Simulation summary

DFT (r2SCAN) run on Y6SnAs3S2 (C2/m) (remark: metallic, and in good metals electrons carry most of the heat) finished: B/G = 1.54, speed of sound (longitudinal) = 5.23 km/s, speed of sound (transverse waves) = 3.08 km/s, vm = 3.42 km/s, Debye temperature = 350 K, κph,min = 0.75 W/(m·K)
DFT (r2SCAN) run on Nb3W4Mo4 (C2/m) finished: color coordinate L* = 80, redness (a*) = 2, b* coordinate in CIELAB colour space = -1, colour coordinate C* (CIELAB) = 2